{"formula": "C₂₀H₁₄ClN", "sg": "P1̄", "xc": "r2SCAN+rVV10", "elastic constant (C45) [GPa]": 1.4, "elastic constant (C46) [GPa]": -0.1, "elastic constant (C56) [GPa]": 1.0}
{"formula": "C40 Al₂W", "xc": "DFT (r2SCAN)", "field gradient Vzz (W) [×10²¹ V/m²]": -1.47, "field gradient's asymmetry (W)": 0.08, "field gradient Vzz (Al) [×10²¹ V/m²]": -2.32, "field gradient's asymmetry (Al)": 0.07, "quadrupole coupling size (Al) [MHz]": 8.22, "highest NQR line (Al) [MHz]": 2.46}
{"formula": "Cs2KSnSb2", "sg": "Ibam", "xc": "hybrid DFT (HSE06)", "computed band gap with spin-orbit coupling [eV]": 0.00}
{"formula": "Ca3PdAl3", "sg": "C2/m", "xc": "DFT (r2SCAN)", "remark": "metallic, and in good metals electrons carry most of the heat", "bulk over shear modulus": 2.02, "longitudinal sound speed [km/s]": 5.07, "transverse sound speed [km/s]": 2.77, "mean sound speed [km/s]": 3.09, "Debye temperature [K]": 315, "minimum lattice thermal conductivity [W/(m K)]": 0.69}